Calculated properties

Task: estimate the r2SCAN+rVV10 result for the reaction aniline → NHPh* + H* (by N-H scission) on Ru(0001) with 1 ML of H in fcc hollow sites (1.01 nm² cell).
Answer: partial charge of the reacting Ru atom at the transition state from Bader analysis 0.35 e, partial charge of the reacting N atom at the transition state from Bader analysis -1.08 e and partial charge of the reacting H atom at the transition state from Bader analysis 0.12 e